{"compound": "FrTlCl3", "space_group": "Fm-3m, No. 225", "system": "gallium-on-thallium substitution (Ga(Tl)) (site 1 of 2), 1 in 8", "method": "HSE06", "energy of substitution [eV]": -1.56}
{"compound": "CeNi9Si2", "space_group": "I4_1/amd, No. 141", "method": "r2SCAN+rVV10", "average DOS within approximately ±0.4 eV of the Fermi level [states/eV per atom]": 1.081}
{"compound": "MgZrNi2", "system": "(110) film, about 9 Å thick, with Al for the outermost Mg", "method": "r2SCAN", "electron work function [eV]": 3.86}
{"compound": "KFeAlH6", "space_group": "C2, No. 5", "method": "r2SCAN", "remark": "doubtful", "reciprocal of the direction-averaged inverse hole effective mass [m_e]": 9.171}
{"compound": "HfZrSn2S8", "space_group": "C2/m", "system": "neutral Hf-on-Sn antisite, 24-atom cell, from the pure elements", "method": "r2SCAN", "E_form [eV]": -4.11}
{"compound": "MgScTiS4", "space_group": "Imma, No. 74", "system": "neutral missing magnesium atom (v(Mg)), 28-atom cell", "method": "r2SCAN", "mean outward relaxation of the nearest neighbours around the defect [Å]": -0.006, "greatest distance moved by any host atom [Å]": 0.228}
{"compound": "In3LaY2Ga3", "space_group": "Amm2", "method": "WC", "remark": "doubtful: it includes the strain energy of another functional's geometry", "mixing energy relative to InYGa and InLaGa in the P-62m structure [meV atom⁻¹]": 4.434}
{"compound": "InGa2Sb3(010) slab", "space_group": "C222_1, No. 20", "system": "9.4 Å film", "method": "HSE06", "computed electronic band gap [eV]": 0.00}